monoclinic Ga2O3, Pb_Ga, 1×10²⁰ defects per cm³ on octahedral gallium sites, each of charge +1, ignoring scattering by free electrons and holes by r²SCAN + T-matrix and Boltzmann transport (remark: this method missed its lab check on dopants that give free carriers; the defect's scattering is probably a little low) => mean phonon-defect scattering rate (1.5 THz) 6.0 ns⁻¹, mean phonon-defect scattering rate (2 THz) 64 ns⁻¹, mean phonon-defect scattering rate (3 THz) 96 ns⁻¹, mean phonon-defect scattering rate (4 THz) 69 ns⁻¹, mean phonon-defect scattering rate (6 THz) 67 ns⁻¹
Si, Ir_Si, -1 charge state, 1 × 10²⁰ defects per cm³, excluding phonon scattering by free carriers by r²SCAN + T-matrix and Boltzmann transport (remark: this method missed its lab check on dopants that give free carriers; rough, as its electronic state depends on the k-points) => mean phonon-defect scattering rate (1 THz) 12 ns⁻¹, mean phonon-defect scattering rate (1.5 THz) 1100 ns⁻¹, mean phonon-defect scattering rate (2 THz) 150 ns⁻¹, mean phonon-defect scattering rate (3 THz) 280 ns⁻¹, mean phonon-defect scattering rate (4 THz) 140 ns⁻¹, mean phonon-defect scattering rate (6 THz) 120 ns⁻¹
ZnInGaO4 (R3m, no. 160), P_In, modeled as ordered, q = +2 defects at 1E20/cm³, no phonon scattering by electrons or holes by HSE06 (partly with r²SCAN force constants) + T-matrix and Boltzmann transport (remark: the same calculation in r2SCAN missed its lab check on dopants that give free carriers; the defect's scattering is probably a little low; the real, disordered material conducts heat much less well) => mean phonon-defect scattering rate (0.5 THz) 0.060 ns⁻¹, mean phonon-defect scattering rate (1 THz) 1.0 ns⁻¹, mean phonon-defect scattering rate (1.5 THz) 5.3 ns⁻¹, mean phonon-defect scattering rate (2 THz) 26 ns⁻¹, mean phonon-defect scattering rate (4 THz) 100 ns⁻¹
MgO, vanadium-for-magnesium substitution, charge state +1, 2 unpaired electrons, free-carrier scattering neglected, defect concentration 1 × 10²⁰ cm⁻³ by PBEsol (partly with r²SCAN force constants) + T-matrix and Boltzmann transport (remark: the same calculation in r2SCAN missed its lab check on dopants that give free carriers; the defect's scattering is probably a little low; leaves out scattering by the defect's spin or reorientation; sensitive to a small gap between the defect's levels) => mean phonon-defect scattering rate (2 THz) 0.15 ns⁻¹, mean phonon-defect scattering rate (3 THz) 0.74 ns⁻¹, mean phonon-defect scattering rate (4 THz) 2.8 ns⁻¹, mean phonon-defect scattering rate (6 THz) 41 ns⁻¹, mean phonon-defect scattering rate (8 THz) 56 ns⁻¹, mean phonon-defect scattering rate (12 THz) 90 ns⁻¹
3C-SiC (F-43m, no. 216), Mn_i, charge state +2, 5 unpaired electrons, free-carrier scattering neglected, defect concentration 1 × 10²⁰ cm⁻³ by r²SCAN + T-matrix and Boltzmann transport (remark: this method missed its lab check on dopants that give free carriers; the defect's scattering is probably a little low; leaves out scattering by the defect's spin or reorientation) => mean phonon-defect scattering rate (2 THz) 0.38 ns⁻¹, mean phonon-defect scattering rate (3 THz) 2.5 ns⁻¹, mean phonon-defect scattering rate (4 THz) 12 ns⁻¹, mean phonon-defect scattering rate (6 THz) 210 ns⁻¹, mean phonon-defect scattering rate (8 THz) 130 ns⁻¹, mean phonon-defect scattering rate (12 THz) 130 ns⁻¹
monoclinic HfO2 (P21/c, no. 14), F_i, -1 charge state, 1 × 10²⁰ defects per cm³, excluding phonon scattering by free carriers by HSE06 (partly with r²SCAN force constants) + T-matrix and Boltzmann transport (remark: the same calculation in r2SCAN missed its lab check on dopants that give free carriers; the defect's scattering is probably a little low; the host's anharmonic force constants fit less well than usual) => mean phonon-defect scattering rate (1.5 THz) 9.6 ns⁻¹, mean phonon-defect scattering rate (2 THz) 53 ns⁻¹, mean phonon-defect scattering rate (3 THz) 55 ns⁻¹, mean phonon-defect scattering rate (4 THz) 56 ns⁻¹, mean phonon-defect scattering rate (6 THz) 90 ns⁻¹, mean phonon-defect scattering rate (8 THz) 98 ns⁻¹
alpha-Al2O3, Zr_Al, charge state q = 0, spin S = 1/2, defect density 1×10²⁰ cm⁻³ by HSE06 (partly with r²SCAN force constants) + T-matrix and Boltzmann transport (remark: the same calculation in r2SCAN missed its lab check; leaves out scattering by the defect's spin or reorientation) => mean phonon-defect scattering rate (2 THz) 2.1 ns⁻¹, mean phonon-defect scattering rate (3 THz) 17 ns⁻¹, mean phonon-defect scattering rate (4 THz) 190 ns⁻¹, mean phonon-defect scattering rate (6 THz) 220 ns⁻¹, mean phonon-defect scattering rate (8 THz) 150 ns⁻¹, mean phonon-defect scattering rate (12 THz) 160 ns⁻¹
bixbyite In2O3, Ca_In, indium site of C2 point symmetry, charge q = +1, scattering from mobile carriers omitted, [defect] = 1 × 10²⁶ m⁻³ by PBEsol (partly with r²SCAN force constants) + T-matrix and Boltzmann transport (remark: the same calculation in r2SCAN missed its lab check on dopants that give free carriers; the defect's scattering is probably a little low) => mean phonon-defect scattering rate (0.5 THz) 0.10 ns⁻¹, mean phonon-defect scattering rate (1 THz) 1.6 ns⁻¹, mean phonon-defect scattering rate (1.5 THz) 8.8 ns⁻¹, mean phonon-defect scattering rate (2 THz) 31 ns⁻¹, mean phonon-defect scattering rate (3 THz) 61 ns⁻¹, mean phonon-defect scattering rate (4 THz) 70 ns⁻¹
ZnO, Pt_Zn, charge 0, 2 unpaired electrons, off-site Pt relaxation, defect density 1×10^20 cm^-3 by r²SCAN + T-matrix and Boltzmann transport (remark: this method missed its lab check; leaves out scattering by the defect's spin or reorientation; rough, as an atom is too loosely held to be harmonic) => mean phonon-defect scattering rate (1.5 THz) 16 ns⁻¹, mean phonon-defect scattering rate (2 THz) 53 ns⁻¹, mean phonon-defect scattering rate (3 THz) 57 ns⁻¹, mean phonon-defect scattering rate (4 THz) 52 ns⁻¹
GaAs, Ti_i, charge state +1, 3 unpaired electrons, free-carrier scattering neglected, defect concentration 1 × 10²⁰ cm⁻³ by r²SCAN + T-matrix and Boltzmann transport (remark: this method missed its lab check on dopants that give free carriers; the defect's scattering is probably a little low; leaves out scattering by the defect's spin or reorientation) => mean phonon-defect scattering rate (0.5 THz) 0.021 ns⁻¹, mean phonon-defect scattering rate (1 THz) 0.42 ns⁻¹, mean phonon-defect scattering rate (1.5 THz) 3.7 ns⁻¹, mean phonon-defect scattering rate (2 THz) 42 ns⁻¹, mean phonon-defect scattering rate (3 THz) 80 ns⁻¹, mean phonon-defect scattering rate (4 THz) 100 ns⁻¹
ZnSe, Sb_Se, -1 charge state, 1 × 10²⁰ defects per cm³, excluding phonon scattering by free carriers by PBEsol (partly with r²SCAN force constants) + T-matrix and Boltzmann transport (remark: the same calculation in r2SCAN missed its lab check on dopants that give free carriers; the defect's scattering is probably a little low; the change in the bonds probably reaches beyond the atoms calculated) => mean phonon-defect scattering rate (0.5 THz) 0.026 ns⁻¹, mean phonon-defect scattering rate (1 THz) 0.77 ns⁻¹, mean phonon-defect scattering rate (1.5 THz) 21 ns⁻¹, mean phonon-defect scattering rate (2 THz) 47 ns⁻¹, mean phonon-defect scattering rate (3 THz) 18 ns⁻¹
cubic AlP, H_i, -1 charge state, 1 × 10²⁰ defects per cm³, excluding phonon scattering by free carriers by PBEsol (partly with r²SCAN force constants) + T-matrix and Boltzmann transport (remark: the same calculation in r2SCAN missed its lab check on dopants that give free carriers; the defect's scattering is probably a little low; rough, as an atom is too loosely held to be harmonic) => mean phonon-defect scattering rate (1 THz) 130 ns⁻¹, mean phonon-defect scattering rate (1.5 THz) 28 ns⁻¹, mean phonon-defect scattering rate (2 THz) 17 ns⁻¹, mean phonon-defect scattering rate (3 THz) 43 ns⁻¹, mean phonon-defect scattering rate (4 THz) 77 ns⁻¹, mean phonon-defect scattering rate (6 THz) 32 ns⁻¹